First-principles data

When an O atom (bonded to 1 In, 1 Ga and 1 Zn at 1.82 to 2.10 Å) in a-InGaZnO4 model prepared by cooling at 270 K/ps (defect-free, quenched sample 5) is calculated with r2SCAN meta-GGA (remark: such values missed their lab check; a learned potential made the glass), the C_Q (e²qQ/h) of ¹⁷O is 5.36 MHz and the electric field gradient asymmetry parameter is 0.07.